DFT results

[PBE] trigonal ordered Mg0.25Zn0.75O (P3m1), chlorine at the oxygen position (site 1 of 4), 1 of 16 replaced: energy of substitution = 2.49 eV
[PBE] trigonal PbSiC2 (P3m1), gallium at the silicon position (site 2 of 3), 1 of 9 replaced (remark: doubtful: it includes the strain energy of another functional's geometry): energy of substitution = 0.83 eV
[PBE+D3] triclinic GaAl5P3As3 (P1), antimony at the arsenic position (site 2 of 3), 1 of 6 replaced (remark: doubtful: it includes the strain energy of another functional's geometry): energy of substitution = 0.74 eV
[PET-OMat-S (machine-learned potential)] LuFe2 (Fd-3m), Zn substituting for Fe, 1 in 16: energy of substitution = 0.05 eV
[SevenNet-0+D3(BJ) (machine-learned potential)] trigonal In6As5Sb (P3m1), sulfur at the arsenic position (site 1 of 5), 1 of 15 replaced: energy of substitution = -0.56 eV
[PBE] C14 HfAl2 (P6_3/mmc), scandium at the hafnium position, 1 of 12 replaced: energy of substitution = -0.02 eV
[r2SCAN+rVV10] rhombohedral BiSbSeTe2 (R3m), lead at the antimony position, 1 of 7 replaced (remark: doubtful: it includes the strain energy of another functional's geometry): energy of substitution = -0.27 eV
[PBEsol] BiSbTe3, lead at the bismuth position in a sheet, 1 of 4 replaced: energy of substitution = 0.35 eV
[SevenNet-l3i5+D3(BJ) (machine-learned potential)] trigonal ordered Hf0.75Zr0.25Se2 (P-3m1), chlorine at the selenium position (site 3 of 4), 1 of 24 replaced: energy of substitution = -0.75 eV
[PBEsol] BeZnO2 (I-42d), Au substituting for Zn, 1 in 10 (remark: doubtful: it includes the strain energy of another functional's geometry): energy of substitution = 4.88 eV
[SevenNet-l3i5 (machine-learned potential)] trigonal ordered In0.75Ga0.25N (P3m1), oxygen at the nitrogen position (site 4 of 4), 1 of 16 replaced: energy of substitution = -2.48 eV
[PET-OMat-S (machine-learned potential)] monoclinic CdMnSe2 (Cm), sulfur at the selenium position (next to 3 Cd and 1 Mn), 1 of 16 replaced: energy of substitution = -0.13 eV
[MACE-MPA-0 (machine-learned potential)] tetragonal Ba3Hf2SnO9 (P4/mmm), strontium at the barium position (site 2 of 2), 1 of 6 replaced: energy of substitution = 0.04 eV
[r²SCAN] tetragonal ordered Zr0.2Ti0.8N (I4/m), molybdenum at the titanium position, 1 of 16 replaced (remark: doubtful: it includes the strain energy of another functional's geometry): energy of substitution = 3.13 eV
[r2SCAN+D3(BJ)] h-ScN, oxygen at the nitrogen position, 1 of 16 replaced: energy of substitution = -2.62 eV
[SevenNet-0 (machine-learned potential)] hexagonal HfTaN2 (P-6m2), oxygen at the nitrogen position, 1 of 18 replaced: energy of substitution = -0.51 eV